DFT results

With DFT-HSE06, we obtain for C in an interstitial position (Cᵢ) in amorphous O₀.₆₆₆₇Ge₀.₃₃₃₃ (remark: this method failed its lab check; a learned potential made the glass; the carrier often lies away from the defect) a SD of the (0/-1) level above EV over sites of 0.19 eV.

With DFT-r2SCAN, we obtain for Sr₂AuZn₃Ge₄ in P4̄m2, no. 115 a magnitude of e²qQ/h at the Au site of 93.0 MHz and a highest ν_NQR(Au) of 46.5 MHz.

Calculations on conduction electrons in parakeldyshite (Na₂ZrSi₂O₇) in P1̄, no. 2 with HSE06 + SOC yield a Seebeck coefficient S at room temperature and doping concentration 1e+21 cm⁻³ of -4 μV K⁻¹.

With DFT-r2SCAN, we obtain for the Mössbauer hyperfine parameters of 193Ir in Sr₃CoIrO₆ in C2/c, no. 15 a quadrupole splitting ΔEQ of Ir of 4.28 mm/s, an iridium electric field gradient (Vzz) of 24.4 ×10²¹ V/m² and an asymmetry parameter η of the Ir EFG tensor of 0.93.

With DFT-r2SCAN, we obtain for Au₂Zn₄Ga in C2/m, no. 12 a gold electric field gradient (Vzz) of -14.2 ×10²¹ V/m², an asymmetry parameter η of the Au EFG tensor of 0.78, a magnitude of e²qQ/h at the Au site of 188 MHz and a highest ν_NQR(Au) of 103 MHz.

With r2SCAN + SOC, we obtain for Co₂Ni₅Pd₂ in C2/m, no. 12 a μ_orb of Co (spins ∥ [201]) of 0.089 μ_B, a μ_orb of Pd (spins ∥ [201]) of 0.022 μ_B and a m_orb(Pd) for M ∥ b of 0.026 μ_B.

With DFT-r2SCAN, we obtain for CaMo₂O₄ in Pmmn, no. 59 a Curie–Weiss temperature of -1680 K.

Calculations on a film of C2/m BiS₂(101̄) on I4̄2d MgSiAs₂(001) with r2SCAN+rVV10 with HSE06 band edges (remark: this method missed its lab check) yield a conduction-band offset (BiS₂ minus MgSiAs₂) of -0.92 eV.